initially bare Cu(111), then modified (added Cl: 9.1 per nm²), recoil ejection of Cu from the surface, kick along the outward normal to the Cu atom, which has 9 Cu-Cu and 3 Cu-Cl bonds to the surface and lies 1.60 Å below the highest atom, 0.66 nm² cell at 0 K, one trajectory after a recoil of 7.485 eV by r2SCAN molecular dynamics → force on copper directed back towards the surface at 10.59 fs 1.13 eV/Å, force on copper directed back towards the surface at 22.43 fs 1.87 eV/Å, force on copper directed back towards the surface at 35.12 fs 0.28 eV/Å, force on copper directed back towards the surface at 45.98 fs 0.62 eV/Å, force on copper directed back towards the surface at 59.4 fs 1.38 eV/Å, force on copper directed back towards the surface at 71.32 fs 1.72 eV/Å